When the reaction Mo((CH3)3CN)2(N(CH3)2)2* → Mo((CH3)3CN)2(N(CH3)2)* + N(CH3)2* on Mo(110) precovered with 9.1 H per nm² (1.75 nm² of surface per periodic cell) is calculated with rev-vdW-DF2, the Mo-N bond length in the transition state (breaking bond) is 2.81 angstrom, the magnitude of the imaginary frequency at the transition state in the rigid-slab approximation is 216 1/cm, the net Bader charge of the adsorbate at the transition state is -1.55 e and the ΔZPE‡ (forward) is -0.03 eV.